{"formula": "non-crystalline SiO₂ with 4.1 surface OH groups per square nanometer", "case": "reaction [C4H12NSi]* + RuCpEt(CO)2 → [C4H12NSi]Ru(C5H5)Et(CO)* + CO (RuCpEt(CO)2 = dicarbonyl(cyclopentadienyl)(ethyl)ruthenium) at a full inhibitor layer of bis(dimethylamino)dimethylsilane (bound by SiMe2(NMe2)2 + H* → SiC4H12N* + C2H7N; 2.1 per nm²), 1.45 nm² cell", "xc": "HSE06-D3(BJ)//r2SCAN+rVV10", "remark": "not checked against measurements; from a constrained structure, not a true saddle; one patch of a glass that a learned potential made; the slab has a lower form", "energy of the transition state with respect to the separated reactants [eV]": 1.94, "activation barrier from the adsorbed state [eV]": 2.74}